According to r2SCAN+rVV10, LaInSe3 (P4mm) has a V/N of 26 Å³/atom.